Computed values

* Zr$_3$GeN (space group Cmcm): anisotropic Eliashberg theory in r2SCAN superconducting temperature by anisotropic Eliashberg theory in r2SCAN, with any correction for spin-orbit coupling 0.2 K
* (0 1 1) perovskite CaNbO$_3$ surface: PBEsol work function 2.8 eV
* BaBe13 (space group Fm-3c): r2SCAN highest vibration at Γ, without the longitudinal shift 665 cm⁻¹, lowest optical vibration 128 cm⁻¹, root-mean-square frequency of the vibrations 460 cm⁻¹
* Ti$_2$Sn$_3$O$_{10}$ (space group Cmm2): r2SCAN electronic permittivity by r2SCAN 5.02